DFT results

| Formula | System | Theory | Remark | Result |
|---|---|---|---|---|
| elemental silicon-I | germanium substitutional complexed with a selenium substitutional (GeSi–SeSi), spin magnetic moments of 0 and 1 μB in charge states +2 and +1, respectively | hybrid DFT (HSE06) | such values missed their lab check | emission FWHM at 0 K for electron capture in charge state +2 0.07 eV; emission FWHM at 0 K for hole capture in charge state +1 0.07 eV |
| amorphous In-Ga-Zn oxide (In:Ga:Zn = 5:1:3) | Zn atom (bonded to 4 O; 3.25 Å from the defect) at interstitial H (charge +1; as a hydroxyl; nearest metals Zn at 2.6 Å, In at 2.6 Å, In at 2.7 Å, In at 2.7 Å and In at 2.8 Å) | DFT (r2SCAN) | not checked against measurements; a learned potential made the glass; without the cell's charged background, about 0.2 eV higher per unit of positive charge; with the core hole its sign may differ | initial-state Zn 1s core-level binding energy shift relative to the Zn average in the defect-free film -0.04 eV; initial-state contribution to the Zn 1s binding energy shift, referenced to the same atom with no defect present 0.02 eV |